DFT-PBEsol run on Nb2Fe3Co [P63/mmc], at 12 GPa finished: volume = 11.8 Å³/atom
DFT-HSE06 run on K2PdS2 [Cmc21] finished: theoretical band gap = 2.37 eV
optB88-vdW run on In5Sn3 [P4/mmm] (remark: doubtful) finished: density of states within about 0.2 eV of the Fermi level = 0.478 states/eV per atom
PBEsol+SOC run on BaLaFeTaO6 [I-4], ε_[100] = -1.6%, uniaxial finished: density of states within about 0.2 eV of the Fermi level = 0.396 states/eV per atom, largest spin moment on one atom = 3.560 μB, largest orbital moment on one atom, in size = 0.122 μB